{"compound": "LaLu₃O₄Bi₄S₈", "space_group": "I4mm", "method": "SevenNet-0+D3(BJ) (machine-learned potential)", "shear modulus (Hill average) [GPa]": 22.13, "Young's modulus (Hill average) [GPa]": 60.71, "highest zone-centre vibration of the computed cell [cm⁻¹]": 589.6, "energy of mixing from LuOBiS2 and LaOBiS2 in the P4/nmm structure [meV/atom]": 8.359, "Poisson's ratio (Hill average)": 0.372}
{"compound": "Mg₅MnPt₆ (0 0 1)", "space_group": "Immm", "system": "6.2 Å thick", "method": "HSE06", "work function [eV]": 4.16}
{"compound": "La3GaSi", "space_group": "P21/m", "method": "optB88-vdW", "remark": "doubtful: it includes the strain energy of another functional's geometry", "formation energy [eV per atom]": -0.47}
{"compound": "Ba₂CaMgPt₄Ga₄", "space_group": "C2/m", "method": "vdW-DF-C09", "remark": "doubtful: it includes the strain energy of another functional's geometry", "formation energy [eV per atom]": -0.81}
{"compound": "Ti₃SiO₈", "space_group": "P2/m", "system": "palladium replacing silicon, site fraction 1/4", "method": "r2SCAN+D3(BJ)-ATM", "theoretical widest gap near the Fermi level [eV]": 1.633, "theoretical gap between filled and empty levels [eV]": 1.633}
{"compound": "Ta2Mo4B3C", "space_group": "Amm2", "method": "r2SCAN", "mean distance from C to its nearest neighbour [Å]": 1.946}
{"compound": "BeZnS₂", "space_group": "Cm", "method": "HSEsol", "theoretical smallest direct gap [eV]": 4.293}
{"compound": "InBi", "space_group": "P4/nmm", "method": "PBEsol", "lattice constant a [Å]": 4.884, "lattice constant c [Å]": 4.908, "lab value": "a = 5.015, c = 4.78 Å"}
{"compound": "iron pyroborate", "space_group": "P1̄", "system": "germanium replacing boron (site 1 of 2), site fraction 1/8", "method": "HSE06", "net spin moment of the cell [μB]": 33, "largest spin moment on one atom [μB]": 3.788}
{"compound": "LaRhGe (1 1 0)", "space_group": "I4₁md", "system": "6.1 Å thick", "method": "r2SCAN", "density of states within about 0.2 eV of the Fermi level [states/eV per atom]": 0.748}
{"compound": "Sr₃Ag₂Zn₂P₄", "space_group": "P3̄m1", "system": "selenium replacing phosphorus (4-fold site), site fraction 1/16", "method": "vdW-DF2", "substitution energy [eV]": -0.65}
{"compound": "Pd₃CuGa₂", "space_group": "P4/mmm", "system": "gold replacing copper, site fraction 1/4", "method": "HSE06", "density of states within about 0.4 eV of the Fermi level [states/eV per atom]": 0.282}
{"compound": "AuAgF₆", "space_group": "P312", "system": "cadmium replacing silver, site fraction 1/6", "method": "r2SCAN", "substitution energy [eV]": -2.56}
{"compound": "CuAlSSe (0 1 0)", "space_group": "Cc", "system": "7.6 Å thick", "method": "PBEsol", "surface energy [J/m²]": 0.53}
{"compound": "HfNbCN (112̄0)", "space_group": "P3m1", "system": "6.2 Å thick", "method": "LDA", "work function [eV]": 3.58}
{"compound": "SrH₄N₂", "space_group": "Fddd", "system": "rubidium replacing strontium, site fraction 1/4", "method": "HSE06", "theoretical widest gap near the Fermi level [eV]": 3.284, "theoretical gap between filled and empty levels [eV]": 0.000, "largest spin moment on one atom [μB]": 0.136}
{"compound": "HgZn2S2Se", "space_group": "R3m", "method": "PBEsol", "formation energy [eV per atom]": -0.54}
{"compound": "Bi₃SbSTe₅", "space_group": "Cm", "system": "neutral bismuth-on-tellurium antisite defect (site 2 of 5), 30-site supercell", "method": "LDA", "remark": "doubtful", "net spin moment of the cell [μB]": 0.000, "largest spin moment on one atom [μB]": 0.000}
{"compound": "BaCdOS", "system": "(112̄0) surface slab, ≈8-Å-thick layer with the outermost Ba substituted by Ca, indices in the ordered crystal's lattice basis", "method": "HISS+SOC", "theoretical band gap [eV]": 3.82}
{"compound": "Ir₂ZnGa (1 1 0)", "space_group": "P4/mmm", "system": "12.7 Å thick", "method": "vdW-DF-C09", "remark": "doubtful", "density of states within about 0.2 eV of the Fermi level [states/eV per atom]": 0.582}
{"compound": "Hf₂CoN₂ (0 0 1)", "space_group": "I4/mmm", "system": "5.8 Å thick", "method": "HSE06", "net magnetic moment [μB per atom]": 0.18}
{"compound": "MgZn₂Te₃", "space_group": "Cc", "method": "PBEsol", "volume [Å³ per atom]": 29.7}
{"compound": "Ti₅VGa₆ (0 0 1)", "space_group": "Immm", "system": "5.8 Å thick", "method": "r2SCAN+D3(BJ)-ATM", "work function [eV]": 4.16}
{"compound": "Pd₂NiZn", "space_group": "Fm3̄m", "system": "neutral nickel-on-palladium antisite defect, 32-site supercell", "method": "PBEsol", "net spin moment of the cell [μB]": 4.623, "largest spin moment on one atom [μB]": 0.483}